Calculated properties

We ran r²SCAN on the B 1s core level of Nd(HF)(BF4)2F (space group P21/m) (reference: ZrB2, in space group 191) and found that its core-level binding energy referenced to the VBM is 190.53 eV, its core-level shift is 2.63 eV, its initial-state core-level shift is -1.76 eV and its screening contribution to ΔEB is 4.39 eV.

When Pb2Ba3Cl10 (space group #166) is calculated with r2SCAN+rVV10, the average second-order on-site IFC of Ba atoms is 74 N/m, the average second-order on-site IFC of Pb atoms is 44 N/m and the average second-order on-site IFC of Cl atoms is 46 N/m.

We ran r2SCAN+rVV10 on ZrSeS (space group P21/m) (remark: without LO-TO splitting) and found that its highest optical phonon frequency at Γ is 316 1/cm.

We ran r2SCAN+U on Rb2Ni2TeO6 (space group C2/m) (at 600 K) and found that its intragrain lattice thermal conductivity along a for a grain size of 100 nm is 1.9 W/m-K, its b-axis κph within one 100 nm crystallite is 1.9 W/m-K and its single-grain lattice thermal conductivity κl (c axis, 100 nm grain) is 1.1 W/m-K.

We ran HSE06+SOC on holes in AuInSnS3 (space group Cmcm) and found that its thermopower at room temperature for a doping level of 1e+18 cm⁻³ is 464 μV/K, its thermopower at room temperature for a doping level of 1e+19 cm⁻³ is 271 μV/K, its thermopower at room temperature for a doping level of 1e+20 cm⁻³ is 105 μV/K and its thermopower at room temperature for a doping level of 1e+21 cm⁻³ is 24 μV/K.

We ran r2SCAN+rVV10 on CsEuBr3 (space group Pnma) and found that its highest phonon frequency ω_max is 176 1/cm, its highest Γ-point LO phonon wavenumber is 176 1/cm, its DOS-weighted average phonon frequency ωav is 76 1/cm, its TD derived from the average phonon frequency is 145 K, its largest gap in the phonon spectrum is 17 1/cm and its zero-point energy correction is 14.1 meV atom⁻¹.

When c-boron nitride is calculated with r²SCAN, the wavenumber of the highest-lying longitudinal polar phonon is 1302 1/cm. As measured, it has a zone-centre LO phonon of 1305 cm⁻¹ (cubic, zero-pressure intercept of linear pressure fit, Raman spectroscopy).

When Cs3As2Cl9 (space group #164) is calculated with r2SCAN+rVV10 and r2SCAN, the frequency of the strongest IR mode is 182 1/cm, the integrated molar absorption coefficient of the strongest IR band is 841 km/mol, the sum of infrared (IR) band intensities is 4110 km/mol and the wavenumber of the highest-lying longitudinal polar phonon is 311 1/cm.